DFT results

Compound & System & Functional & Remark & Core-level C 1s binding energy (from the vacuum level of the adsorbate-free surface, calibrated to one measured line) [eV] \\
\hline
dehydrated a-SiO$_2$ surface carrying free OH groups (1.4 per nm²) alongside strained, exposed Si atoms & C atom (bonded to H, C and N; one of 2 alike) of intact adsorbed 1,3-dimethylimidazol-2-ylidene, adsorption density 0.69 nm⁻² & r2SCAN ΔSCF on r2SCAN+rVV10 geometries & its lab check passed, but had no case like this; one small patch, and a learned potential made the glass; the surface is metastable, as it has a lower form & 292.35 \\